Calculated properties

crystal & symmetry & functional & remark & result \\
\hline
Tl$_{2}$AuBr$_{3}$ & R$\bar{3}$ & HSE06 hybrid DFT & - & calculated E$_{g}$^dir 2.68 eV \\
NaFe$_{2}$F$_{7}$ & C2/c & r2SCAN+U & - & enthalpy of formation -2.69 eV atom⁻¹ \\
Cs$_{2}$AgNbS$_{4}$ & Fddd & r2SCAN+rVV10 & the crystal is unstable & negative of the reaction energy for O$_{2}$ uptake 4.89 eV per molecule \\
SiAsH & R$\bar{3}$ & LAK & - & calculated difference between the direct and fundamental band gaps (LAK) 0.31 eV \\